crystal & system & method & remark & Ta 4f7/2 binding energy shift relative to the substrate peak [eV] \\
\hline
structurally distorted (100)-oriented cubic TaN with a bare surface & surface Ta atom (bonded to 5 N, and to C of the adsorbate; 0.4 Å below the adsorbate-free surface's top heavy atom; one of 2 alike) beside reacted CF3 (split into CF2 (on Ta) and F (on Ta)), surface coverage 0.65 nm⁻² & RPBE ΔSCF on r2SCAN+rVV10 geometries & its lab check passed, but had no case like this; the thin slab distorts; the surface is metastable, as it has a lower form; the slab is probably too thin, so it may be 0.4 eV off; other products may be lower & -0.53 \\